With HSE06, we obtain for the (110) surface of Ag2CuIn4 [C2/m] (12.2 Å film) (remark: doubtful) a density of states within about 0.2 eV of the Fermi level of 0.363 states/eV per atom. Calculations on Li2TlCl3(010) surface [Immm, #71] (12.8 Å film) with HSE06 yield a surface energy of 0.11 J/m². Calculations on a neutral Zn vacancy (site 1 of 2) in BeZnTe2 [Cm, #8] (32-atom cell, from the pure elements) with r²SCAN+SOC (remark: doubtful: it includes the strain energy of another functional's geometry) yield a formation energy of 2.36 eV. With PBEsol, we obtain for ordered In0.6Al0.4P0.6Sb0.4(11-20) surface [R3m, #160] (6.3 Å film) a theoretical band gap of 0.30 eV. Calculations on Se-site Cl (site 4 of 4) in ordered Mg0.5Zn0.5S0.5Se0.5 [Pm, #6] (1 in 8) with r2SCAN yield a net spin moment of the cell of 0.927 μB and a largest spin moment on one atom of 0.182 μB. Calculations on a neutral Mo-on-Ta antisite (site 1 of 2) in Ta2MoAlN2 [P4/nmm] (48-atom cell) with r2SCAN yield a density of states within about 0.4 eV of the Fermi level of 0.306 states/eV per atom. Calculations on a neutral Hf vacancy (site 1 of 2) in Hf4AlC2Te [P-6m2, #187] (32-atom cell) with revTPSS yield a density of states within about 0.4 eV of the Fermi level of 0.318 states/eV per atom. Calculations on HoOH [F-43m, #216] with PBEsol+SOC yield a magnetic moment of 1.29 μB per atom. With r²SCAN+rVV10, we obtain for Zr2NiGe2(010) surface [C2/m, #12] (7.9 Å film) a density of states within about 0.2 eV of the Fermi level of 0.728 states/eV per atom. With MS0, we obtain for a neutral Ti-on-Ta antisite (site 1 of 3) in Ta3TiV2C6 [P3m1, #156] (48-atom cell) a density of states within about 0.4 eV of the Fermi level of 0.374 states/eV per atom. Calculations on Cs2NbBr2I4(110) surface [C2/m, #12] (13.6 Å film) with PET-OMat-S (machine-learned potential) yield a surface energy of 0.05 J/m². With r²SCAN+SOC, we obtain for a neutral In interstitial in BaPtIn3 [P4/nmm, #129] (30-atom cell, from the pure elements) (remark: doubtful: it includes the strain energy of another functional's geometry) a formation energy of 1.11 eV.